Simulation summary

Crystal; Space group; Functional; Heat of formation [eV per atom]
ordered AlAs₀.₇₅Sb₀.₂₅; Pmm2, no. 25; PET-OMAD-S (machine-learned potential); -0.34
Re₄Nb; I4/mmm, no. 139; SevenNet-0 (machine-learned potential); -0.07